Simulation summary

With LDA, we obtain for orthorhombic CoNiB2 (Pmc21) an energy of formation of -0.44 eV/atom.

Calculations on tetragonal CaTaNO2 (I4/mcm) with r2SCAN yield an energy of formation of -2.66 eV/atom.

With r2SCAN, we obtain for rhombohedral Ti4Cr3C2N5 (R3m) an energy of formation of -1.20 eV/atom.

Calculations on orthorhombic ordered Al0.5Ga0.5B2 (Fddd) with HSE06 (remark: doubtful: it includes the strain energy of another functional's geometry) yield an energy of formation of 0.19 eV/atom.

Calculations on orthorhombic CrTiH5 (Immm) with HSE06 (remark: doubtful: it includes the strain energy of another functional's geometry) yield an energy of formation of 0.05 eV/atom.

With r2SCAN, we obtain for zinc-blende strontia an energy of formation of -2.80 eV/atom. In experiments on SrO (Fm-3m), the formation enthalpy is -589.1 kJ/mol (298 K).

With r2SCAN-L, we obtain for CaMgNi4 (F-43m) an energy of formation of -0.18 eV/atom.

Calculations on orthorhombic ordered Cd0.5Zn0.25Hg0.25Te (Pmm2) with N12 (remark: doubtful: it includes the strain energy of another functional's geometry) yield an energy of formation of -0.32 eV/atom.

With HSE06, we obtain for orthorhombic La4Au3Pb (Pmm2) an energy of formation of -0.79 eV/atom.

Calculations on orthorhombic TaCoNiAl5 (Pmm2) with MACE-MPA-0 (machine-learned potential) yield an energy of formation of -0.34 eV/atom.

With r2SCAN, we obtain for tetragonal MgLa2CoC (P4/mmm) an energy of formation of -0.12 eV/atom.

With HSE06, we obtain for tetragonal TaNbO5 (P4/nmm) an energy of formation of -2.86 eV/atom.

Calculations on tetragonal LaMn2Al5 (I4/mmm) with r2SCAN yield an energy of formation of -0.26 eV/atom.

With BLYP, we obtain for AgAlClBr3 (P1) (remark: doubtful: it includes the strain energy of another functional's geometry) an energy of formation of -1.12 eV/atom.

Calculations on trigonal PtSn4S8Se2 (P3m1) with r2SCAN (remark: doubtful: it includes the strain energy of another functional's geometry) yield an energy of formation of -0.49 eV/atom.

Calculations on KScS2 (P63/mmc) with WC (remark: doubtful: it includes the strain energy of another functional's geometry) yield an energy of formation of -1.99 eV/atom.

With r2SCAN+D3(BJ), we obtain for monoclinic C2H6Zn (P21/c) an energy of formation of -0.08 eV/atom.

With PBEsol, we obtain for rhombohedral PrCuO3 (R-3c) an energy of formation of -2.11 eV/atom.

Calculations on tetragonal V5Al4 (I4/mmm) with MS-PBEl (remark: doubtful: it includes the strain energy of another functional's geometry) yield an energy of formation of -0.19 eV/atom.

With RPA@r2SCAN, we obtain for tetragonal TiLi (P4/nmm) (remark: doubtful: it includes the strain energy of another functional's geometry) an energy of formation of 0.13 eV/atom.

With PBEsol, we obtain for rhombohedral SrIn (R-3m) (started as R-3m) an energy of formation of -0.34 eV/atom.

Calculations on orthorhombic PtBiSe (Pmn21) with PBEsol yield an energy of formation of -0.33 eV/atom.

With MACE-MPA-0 (machine-learned potential), we obtain for Ba2LaSbO6 (P4/mmm) an energy of formation of -2.55 eV/atom.

Calculations on Zr2Ir2InAl (P-6m2) with r2SCAN+rVV10 (remark: doubtful: it includes the strain energy of another functional's geometry) yield an energy of formation of -0.72 eV/atom.